Task: estimate the PBEsol+DMFT result for Mo substituting for Hf in HfZr3N2 [Cmmm] (1 in 4).
Answer: largest screened d-shell local moment in the paramagnetic phase 0.121 μB and largest instantaneous d-shell moment m<sub>inst</sub> 1.800 μB

Q: What does PBEsol+DMFT give for Fe<sub>4</sub>ZnGa [#12]?
A: The largest screened d-shell local moment in the paramagnetic phase is 1.761 μB and the largest instantaneous d-shell moment m<sub>inst</sub> is 2.298 μB.

Q: What does PBEsol+DMFT give for CuBi<sub>2</sub>S<sub>4</sub> [#12]?
A: The largest screened d-shell local moment in the paramagnetic phase is 0.085 μB, the largest instantaneous d-shell moment m<sub>inst</sub> is 0.482 μB and the ratio of the quasiparticle effective mass to the band mass is 1.033.

Task: estimate the PBEsol+DMFT result for S4VW [P-3m1].
Answer: largest screened d-shell local moment in the paramagnetic phase 0.476 μB and largest instantaneous d-shell moment m<sub>inst</sub> 1.810 μB

Task: estimate the PBEsol+DMFT result for Cr on the vanadium site (Cr<sub>V</sub>) in L12 VRh<sub>3</sub> (1 out of 8).
Answer: largest screened d-shell local moment in the paramagnetic phase 1.758 μB and largest instantaneous d-shell moment m<sub>inst</sub> 2.675 μB

Q: What does PBEsol+DMFT give for Ga on the Mn site (Ga<sub>Mn</sub>) in manganese ditelluride [#164] (1 out of 9)?
A: The largest screened d-shell local moment in the paramagnetic phase is 3.275 μB and the largest instantaneous d-shell moment m<sub>inst</sub> is 3.478 μB.

Q: What does PBEsol+DMFT give for Cr on the Ta site (Cr<sub>Ta</sub>) in Zn<sub>3</sub>Ta<sub>2</sub>O<sub>8</sub> [#15] (1 out of 4)?
A: The largest screened d-shell local moment in the paramagnetic phase is 1.089 μB and the largest instantaneous d-shell moment m<sub>inst</sub> is 1.837 μB.

Q: What does PBEsol+DMFT give for a neutral N vacancy (V<sub>N</sub>) in RhCo<sub>3</sub>N [#221] (40-site supercell)?
A: The largest screened d-shell local moment in the paramagnetic phase is 0.993 μB and the largest instantaneous d-shell moment m<sub>inst</sub> is 1.728 μB.

Task: estimate the PBEsol+DMFT result for P on the S site (P<sub>S</sub>) in Cd<sub>4</sub>MnS<sub>4</sub>Se [#82] (25% P-doped).
Answer: largest screened d-shell local moment in the paramagnetic phase 4.312 μB and largest instantaneous d-shell moment m<sub>inst</sub> 4.398 μB

Q: What does PBEsol+DMFT give for vanadium monoxide (001) [#129] (t<sub>film</sub> = 17.9 Å)?
A: The largest screened d-shell local moment in the paramagnetic phase is 1.021 μB, the largest instantaneous d-shell moment m<sub>inst</sub> is 2.034 μB and the ratio of the quasiparticle effective mass to the band mass is 1.890.

Q: What does PBEsol+DMFT give for S2Se2VW [P3m1]?
A: The largest screened d-shell local moment in the paramagnetic phase is 0.538 μB and the largest instantaneous d-shell moment m<sub>inst</sub> is 1.842 μB.

Q: What does PBEsol+DMFT give for Y<sub>2</sub>RuFe<sub>3</sub> (10-10) [#194] (t<sub>film</sub> = 4.4 Å)?
A: The largest screened d-shell local moment in the paramagnetic phase is 2.284 μB and the largest instantaneous d-shell moment m<sub>inst</sub> is 2.572 μB.